{"formula": "orthorhombic Pmc2₁ MgZnO2 with Mo at 2.6×10²¹ cm⁻³ on 12.5% of Mg sites", "case": "ordered alloy, periodic array of neutral dopants, at the undoped r2SCAN lattice, site symmetry 1, no spin-orbit coupling", "xc": "HSE06 on r²SCAN geometries", "remark": "not checked against measurements; the host is distorted throughout the cell; another form is close in energy, and other methods may prefer it", "calculated mean energy of the second-lowest majority-spin impurity band in the gap above the valence band edge [eV]": 2.19, "calculated bottom of the second-lowest majority-spin impurity band in the gap above the valence band edge [eV]": 2.06, "calculated E_top of the second-lowest majority-spin gap impurity band, referenced to E_V [eV]": 2.25, "occupation of the second majority-spin in-gap impurity band counted up from the lowest [%]": 100, "Mo-projected weight of the second-lowest majority-spin impurity band within the bandgap [%]": 65, "percentage of the second-lowest-energy majority-spin dopant-induced gap band residing on atoms next to molybdenum [%]": 21}
{"formula": "3C-SiC (F-43m) containing 1.5×10²¹ cm⁻³ of substitutional Be_C (3.12% of the C sublattice)", "case": "periodic array of neutral dopants, at the undoped r2SCAN lattice, site symmetry -42m, no spin-orbit coupling", "xc": "TASK on r²SCAN geometries", "remark": "not checked against measurements; another form is close in energy, and other methods may prefer it; the valence band edge is ill-defined", "calculated mean energy of the second-lowest majority-spin impurity band in the gap above the valence band edge [eV]": 0.64, "calculated bottom of the second-lowest majority-spin impurity band in the gap above the valence band edge [eV]": 0.49, "calculated E_top of the second-lowest majority-spin gap impurity band, referenced to E_V [eV]": 0.83, "occupation of the second majority-spin in-gap impurity band counted up from the lowest [%]": 100, "Be-projected weight of the second-lowest majority-spin impurity band within the bandgap [%]": 23, "percentage of the second-lowest-energy majority-spin dopant-induced gap band residing on atoms next to beryllium [%]": 24}